First-principles data

Compound  Symmetry  Case  Theory  Calculated lowest direct bandgap [eV]
Cd2PbS2Te  P3m1  on the lattice of Cd2HgS2Te  LDA  0.643